Calculated properties

With HSE06 hybrid DFT, we obtain for BaIr2As2 (space group I4/mmm) an atomic volume of 21.2 Å³ per atom.
With DFT (PBEsol), we obtain for Ag$_6$InSn (space group P-6m2, #187) an atomic volume of 18.0 Å³ per atom.